Formula, Symmetry, Theory, Result
AlRu2Ge, "Fm-3m, no. 225", r2SCAN meta-GGA, average net Bader charge per Ru atom -1.22 e; average net Bader charge per Al atom 2.11 e; average net Bader charge per Ge atom 0.33 e
Zr3RhPt2ZnIn2, Amm2, r2SCAN meta-GGA, unscreened Drude plasma energy 3.00 eV; smallest principal Drude plasma energy ħω_p 1.69 eV; energy of the lowest plasmon mode 13.41 eV; absorptance averaged over the solar spectrum in the opaque limit 47 %; visible light transmittance of a 10 nm film 18 %; hyperbolic window width 0.00 eV
Cr6C2N, "P-31m, no. 162", r2SCAN meta-GGA, maximum spin moment within an atomic sphere 1.67 Bohr magnetons
InAuMgCa, "Cmc21, no. 36", r2SCAN meta-GGA, volume-normalised absorption cross-section of a small spherical particle in water over 400–700 nm 16 μm²/μm³; volume-normalised absorption cross-section of a small spherical particle in water over 700–1350 nm 6.0 μm²/μm³
Na2PbSe2O8, "R-3m, no. 166", r2SCAN meta-GGA, energy offset between the first and second valence bands 0.66 eV
Au3SrBa3, "P21/m, no. 11", r2SCAN meta-GGA, 5d-projected local density of states at the Fermi level per eV per barium atom 0.74; 4d-projected local density of states at the Fermi level per eV per strontium atom 0.51; 5d-projected local density of states at the Fermi level per eV per gold atom 0.022
PtB, "R-3m, no. 166", r2SCAN meta-GGA, reflectivity (450 nm) 42 %; reflectivity (550 nm) 45 %; reflectivity (633 nm) 48 %; reflectivity (650 nm) 48 %
Ag2NaAsS4, "I-42m, no. 121", r2SCAN meta-GGA, incompressibility 42 GPa